Computed values

Formula	Case	Method	Remark	Result
gas-phase reaction SnCl3(NEt2) → SnCl3 + NEt2	-	ωB97M-V//PBE0-D3(BJ)	not checked against measurements	bond dissociation enthalpy at 298 K 246.5 kJ/mol; Gibbs energy of reaction at 298 K and 1 bar 190 kJ/mol; Gibbs energy of reaction at 500 K and 1 bar 150 kJ/mol; Gibbs energy of reaction at 700 K and 1 bar 111 kJ/mol
hydroxylated α-cristobalite SiO2(101) (single silanols, 4.9 OH/nm²)	band of the Si-O stretch of O bonded to Hf and Si (mixed with the Hf-O stretch of O bonded to Hf and Si; one mode per cell) at the reacting site before the step O-HfCl3* + H2S → O-HfCl2(SH)* + HCl (earlier: HfCl4 binds at O-H and loses Cl as HCl), cell area 1.6 nm²	r²SCAN+rVV10	such values missed their lab check in r2SCAN+rVV10	harmonic wavenumber 1029 cm-1; harmonic wavenumber with D in place of H 1031 cm-1
non-crystalline InGaZnO4	Ga atom (bonded to 4 O at 1.81 to 1.92 Å), quenched, defect-free, sample ID 1	LAK on r²SCAN geometries	such values missed their lab check; a learned potential made the glass	quadrupole coupling C_Q of ⁷¹Ga 14.4 MHz
second transition state in the aqueous cleavage of the Si-Si bond of SiH2(OH)-SiH3 (a cluster model of silicon) by OH⁻	3 further explicit waters, etchant at 1 mol/L, associative path; at this point: Si-Si breaks	B3LYP-D4/C-PCM	-	Si-Si distance (bond to the leaving group) 2.928 Å; magnitude of the imaginary frequency 121 cm-1
otherwise hydrogen-terminated Si(001) 2x1 surface	reaction SiH3Cl(g) → SiH3* + Cl* (dissociative adsorption) at the two atoms of one dimer (bare Ge and bare Ge), 2.36 nm² surface cell	transition-state theory on ωB97M-V//r²SCAN+rVV10	r2SCAN+rVV10 missed its lab check on barriers	log10 of the rate of crossing the barrier in s⁻¹ (from the gas at 1 Torr, per free site, 400 °C) 1.5; log10 of the rate of crossing the barrier in s⁻¹ (from the gas at 1 Torr, per free site, 600 °C) 1.7; log10 of the rate of crossing the barrier in s⁻¹ (from the gas at 1 Torr, per free site, 800 °C) 1.8; log10 of the rate of crossing the barrier in s⁻¹ (from the gas at 1 Torr, per free site, 1000 °C) 2.0; log10 of the rate constant of crossing the barrier in s⁻¹ (from the adsorbed state, 400 °C) 8.1; log10 of the rate constant of crossing the barrier in s⁻¹ (from the adsorbed state, 600 °C) 8.9
gaseous InF2Br	name: bromodifluoroindium	binary-encounter-Bethe (BEB) theory on Hartree-Fock orbitals with an ωB97M-V threshold	not checked against measurements	electron-impact ionization rate coefficient (Maxwellian electrons, kT = 2 eV) 1.2e-16 m³/s; electron-impact ionization rate coefficient (Maxwellian electrons, kT = 3 eV) 1.2e-15 m³/s; electron-impact ionization rate coefficient (Maxwellian electrons, kT = 5 eV) 8.9e-15 m³/s; electron-impact ionization rate coefficient (Maxwellian electrons, kT = 10 eV) 5.2e-14 m³/s
the reaction Mo((CH3)3CN)2(N(CH3)2)2(g) + 2 SiH4(g) → MoSi2(s) + 2 CH3C(CH2)CH3(g) + 2 CH3NCH2(g) + 6 H2(g) + N2(g)	-	r²SCAN+rVV10//rev-vdW-DF2	this method missed its lab check, putting depositions too far uphill	electronic reaction energy 2.53 eV; reaction free energy with each gas at 1 bar (200 °C) -3.46 eV; reaction free energy with each gas at 1 bar (300 °C) -4.52 eV; reaction free energy with each gas at 1 bar (400 °C) -5.60 eV
monoclinic hafnium oxide	nitrogen–nitrogen defect pair (N_O–N_O), charge +2, spin 1, on the O site with 3 Hf at a mean 2.08 Å and the O site with 3 Hf at a mean 2.08 Å, about C1 symmetry, nucleus: N with 1 N at 1.27 Å and 2 Hf at 2.22 to 2.26 Å, part of the defect and with the most spin	HSE	the sign means little, as η is near 1	quadrupole coupling eQVzz/h of ¹⁴N 0.79 MHz; field-gradient asymmetry η 0.96
nickel (Ni)	substitutional platinum dopant	RPBE	this method missed its lab check	isotropic principal value of the elastic dipole (positive if it expands the crystal) 6.4 eV
reaction RuCp2(g) + 10 HCOOH(g) → Ru(s) + 20 CO(g) + 15 H2(g)	-	ωB97M(2) with measured sublimation enthalpies	the same calculation in ωB97M-V missed its lab check	reaction enthalpy at 298 K 14.64 eV
hcp Ru(0001) / 7 atomic planes of Ta-terminated WC-type TaN(0001) / hcp Ru(0001) junction	bottom layer first, near-coincidence cell with 16, 13 and 16 surface unit cells, strain no more than 1.4%, twist angles between neighbouring crystals' close-packed directions θ1 = 14°, θ2 = 14°	RPBE	the same calculation in r2SCAN missed its lab check; an idealized interface	work of adhesion (between the TaN and the upper Ru) 4.82 J/m²
aqueous conversion of [Fe(C2H4NO2)(H2O)4]⁺ (octahedral, quintet, ligand bound by 1 amine N and 1 carboxyl O) to [Fe(C2H4NO2)(H2O)3]⁺ (trigonal bipyramidal, quintet, ligand bound by 1 amine N and 1 carboxyl O)	balanced by liquid water; ligand, in any protonation state: glycinate	LC-ωPBE-D3(BJ)/SMD//B3LYP-D4 with no outer waters	not checked against measurements	standard Gibbs energy change at 25 °C 8.8 kJ/mol